Computed values

HSE06 on r²SCAN geometries gives a Ga atom (bonded to 5 O; 3.74 Å from the defect) at interstitial H (charge -1; as a hydroxyl; nearest metals Zn at 2.5 Å, Ga at 2.5 Å, In at 2.7 Å, In at 2.8 Å and Ga at 3.0 Å) in amorphous In-Ga-Zn-O (In:Ga:Zn = 3:2:1) (remark: such values missed their lab check; a learned potential made the glass; metals trap two of the electrons, and in HSE06 such forms are almost never as stable as charge +1) a ⁷¹Ga quadrupole coupling constant (C_Q) of -12.9 MHz.
DFT (r2SCAN) gives a free-standing 0.79 nm thick (001) film of Mo2N [I41/amd] (12 atomic layers) (remark: this method missed its lab check on elements' work functions) an electron work function of 3.66 eV.
DFT (r2SCAN) predicts that a Ga atom (bonded to 4 O; 3.99 Å from the defect) at an O vacancy holding two H (charge +2; as one H on metal and a hydroxyl; the missing O was bonded to 4 Ga; nearest metals Ga at 1.8 Å, Ga at 2.1 Å, Ga at 2.2 Å, Ga at 2.4 Å and Ga at 3.3 Å) in non-crystalline Ga$_{2}$O$_{3}$ (remark: not checked against measurements; a learned potential made the glass; without the cell's charged background, about 0.2 eV higher per unit of positive charge; with the core hole its sign may differ) has an initial-state chemical shift of the Ga 1s binding energy from its mean in the defect-free film of 0.13 eV and a defect-induced initial-state shift in the Ga 1s binding energy of the same atom of 0.08 eV.
r²SCAN+rVV10 predicts that anatase-phase TiO$_{2}$ with 1 Ti replaced by La and 1 O replaced by F in a cell of 8 formula units (lowest arrangement found, stress-free, space group Cm) (remark: not checked against measurements) has an avg. bond distance for Ti of 1.938 Å, an effective coordination number (ECN) of titanium of 5.8, an avg. bond distance for La of 2.350 Å and an effective coordination number (ECN) of lanthanum of 5.7.
RPBE on rescaled rev-vdW-DF2 geometries gives Pt-doped Rh(100) (one substitutional dopant, site 1.8 Å below the surface) (remark: the same calculation in rev-vdW-DF2 missed its lab check on pure metals) a substitutional energy of Pt at the Rh site (μ_Pt and μ_Rh from the pure solids) of 0.00 eV and a segregation energy E$_{seg}$ with respect to the same type of site at a depth of 3.7 Å (negative if this site is favoured) of 0.07 eV.
harmonic transition-state theory on r²SCAN+rVV10//rev-vdW-DF2 gives the reaction CH2C(O)CC(C)O* + O* → CHC(O)CC(C)O* + OH* on Mo(321) (remark: the same calculation in rev-vdW-DF2 missed its lab check on barriers) a log10(k$_{f}$/s⁻¹) at 200 °C, per site at unit coverages of 1.0, a log10(k$_{f}$/s⁻¹) at 300 °C, per site at unit coverages of 3.1, a log10(k$_{f}$/s⁻¹) at 400 °C, per site at unit coverages of 4.6 and a common logarithm of the rate constant of the back reaction in s⁻¹ per site, at 300 °C and unit coverages of 4.5.
DFT (r2SCAN) predicts that an O atom (bonded to 2 In and 1 Ga; 2.80 Å from the defect) at interstitial H (charge -1; as H on metal; nearest metals In at 1.9 Å, In at 2.3 Å, In at 2.9 Å, Ga at 3.1 Å and Ga at 3.4 Å) in amorphous In-Ga-Zn oxide (In:Ga:Zn = 10:1:1) (remark: such values missed their lab check; a learned potential made the glass; usually not the lowest form at this charge) has a ¹⁷O C_Q of 4.11 MHz and a quadrupole asymmetry parameter η of 0.76.
DFT (r2SCAN) predicts that an In atom (neighbours O at 2.08, 2.22, 2.29, 2.38 and 2.39 Å; H at 1.79 Å; nearest metal Ga at 3.02 Å; 1.79 Å from the defect) at interstitial H (charge -1; as H on metal; nearest metals In at 1.8 Å, Ga at 2.1 Å, Ga at 2.6 Å, Ga at 2.8 Å and Ga at 2.8 Å) in amorphous InGaZnO4 (cooled at 3 K/ps) (remark: not checked against measurements; a learned potential made the glass; usually not the lowest form at this charge; includes a lasting rearrangement of the glass; without the cell's charged background, about 0.2 eV higher per unit of positive charge; with the core hole its sign may differ) has an initial-state chemical shift of the In 1s binding energy from its mean in the defect-free film of 0.29 eV and a defect-induced initial-state shift in the In 1s binding energy of the same atom of -0.27 eV.
r²SCAN on r²SCAN+rVV10 geometries gives N substituting for O at the 180° domain wall on (100) in tetragonal PbTiO$_{3}$ (with a and b clamped to SrTiO3, charge -1, defect at (0, 0.5, 0.5) of the non-polar parent's cell, one defect per 65 Å² of wall) (remark: not checked against measurements; uncorrected for its images' field, which can attract the wall) an E$_{bind}$ (defect–wall, positive when attractive) of 0.038 eV and a magnitude of the energy change of the defect from one domain to the other of 0.000 eV.
DFT (r2SCAN) gives an O atom (bonded to 2 Ga and 1 Zn; 1.70 Å from the defect) at interstitial H (charge +1; as a hydroxyl; nearest metals Zn at 2.3 Å, Zn at 2.5 Å, In at 2.7 Å, Ga at 2.9 Å and Ga at 3.0 Å) in amorphous In-Ga-Zn-O (In:Ga:Zn = 2:2:1) (remark: such values missed their lab check; a learned potential made the glass; includes a lasting rearrangement of the glass) a ¹⁷O C_Q of -3.59 MHz and a quadrupole asymmetry parameter η of 0.88.
DFT (r2SCAN) gives the hcp Ru(0001) / 4 atomic planes of fcc Al(111) / hcp Ru(0001) junction (listed from the bottom up, strained by up to 2.8%, close-packed rows parallel) (remark: an idealized interface) an interlayer separation d (Al/upper Ru) of 2.05 Å and a shortest Al–Ru(upper) distance of 2.59 Å.
scalar-relativistic r²SCAN gives a two-atom system of uncharged Na and Ir in free space (lowest electronic state found, spin-unrestricted) (remark: spin-contaminated, so the true ground state's may differ) a net number of unpaired electrons at 0.7 Å of 0.00, a net number of unpaired electrons at 0.8 Å of 0.00 and a net number of unpaired electrons at 0.9 Å of 0.00.
DFT (r2SCAN) gives an extra Rh atom in amorphous HfSiO4 (charge 0, mean over cells' lowest sites) (remark: this method missed its lab check; a learned potential made the glass) a distance from Rh to its nearest neighbor of 2.14 Å.
dielectric-dependent range-separated hybrid r²SCAN gives N_Se point defect in suspended monolayer 1T-HfSe$_{2}$ (remark: a shallow level, mostly set by the cell's size; depends on the cell's size; such values missed their lab check) a (0/-) charge transition level above the VBM of 0.52 eV, a (0/-) charge transition level below the CBM of 1.54 eV and a position of the 0/-1 defect transition level relative to E$_{vac}$ of -5.98 eV.
hybrid DFT (HSE06) predicts that interstitial Mn in diamond cubic Si [Fd-3m] (charge +1, spin 2, about C3v symmetry, nucleus: Si with 4 Si at 2.34 to 2.41 Å and 1 Mn at 2.47 Å, 2.47 Å from the atom with the most spin, mean of 3 alike) has a Voronoi atomic spin population ρ of 0.040 electrons, a s-orbital spin population in the atom's PAW sphere of -0.002 electrons, a spin-up minus spin-down p occupation in the atom's PAW sphere of 0.013 electrons and a N$_{d}$↑ − N$_{d}$↓ in the atom's PAW sphere of 0.003 electrons.
HSE06 + Boltzmann transport with a constant mean free path predicts that FeB-type titanium monoboride (r2SCAN structure, axes b < c < a) (remark: the same calculation in r2SCAN missed its lab check; so anisotropic that a polycrystal's value can lie far from the mean) has a low-field Hall coefficient R$_{0}$ for H ∥ a at T = 295 K of 0.197 ×10⁻¹⁰ m³/C, an ordinary low-field Hall coefficient R$_{H}$ for B ∥ b at 295 K (negative for electrons) of 1.76 ×10⁻¹⁰ m³/C, a low-field ordinary R$_{H}$ (295 K, H ∥ c) of 0.379 ×10⁻¹⁰ m³/C and a directional mean of the ordinary Hall coefficient for ω$_{cτ}$ ≪ 1 at 295 K (R$_{H}$ < 0 for electrons) of 0.779 ×10⁻¹⁰ m³/C.